First-principles data

Na<sub>6</sub>Ge<sub>2</sub>Se<sub>7</sub> (space group C2/c, No. 15)
functional: r2SCAN+rVV10
distance to the next valence band: 0.00 eV

La<sub>2</sub>WC<sub>3</sub> (space group Cmce, No. 64)
functional: DFT (r2SCAN)
distance to the next valence band: 0.00 eV

Cs<sub>2</sub>BeGeSe<sub>4</sub> (space group Fddd, No. 70)
functional: r2SCAN+rVV10
distance to the next valence band: 0.00 eV

Zn<sub>2</sub>GaTaN<sub>4</sub> (space group Pmn2<sub>1</sub>, No. 31)
functional: DFT (r2SCAN)
distance to the next valence band: 0.00 eV

SrBOF<sub>3</sub> (space group P2<sub>1</sub>/c, No. 14)
functional: DFT (r2SCAN)
distance to the next valence band: 0.00 eV

C<sub>2</sub>H<sub>2</sub>KN<sub>5</sub>O<sub>2</sub> (space group P2<sub>1</sub>/c, No. 14)
functional: r2SCAN+rVV10
distance to the next valence band: 0.00 eV

C<sub>12</sub>H<sub>8</sub>N<sub>6</sub>O<sub>2</sub>S (space group C2/c, No. 15)
functional: r2SCAN+rVV10
distance to the next valence band: 0.00 eV

Sr<sub>6</sub>Al<sub>7</sub>O<sub>16</sub>F (space group I-42d, No. 122)
functional: DFT (r2SCAN)
distance to the next valence band: 0.00 eV